Simulation summary

a collision-limit estimate on ωB97M(2)//PBE0-D3(BJ) with Lindemann falloff run on the gas-phase reaction P(CH3)3 → P(CH3)2 + CH3 (remark: not checked against measurements) finished: log10 of the upper limit to the rate constant in s⁻¹ at 300 °C in 100 Pa of N2 = -9.7